Computed values

When Ag$_3$Ga [No. 221] is calculated with PBEsol, the near-Fermi-level density of states (DOS, window half-width ≈ 0.2 eV) is 0.320 states/eV per atom and the average Fermi velocity is 11.05 10⁵ m/s.
We ran PBEsol+U on BeCdSe$_4$Zn$_2$ [No. 111] (same cell size and shape as BeZn$_2$CdS$_4$) and found that its calculated band-gap energy is 2.01 eV.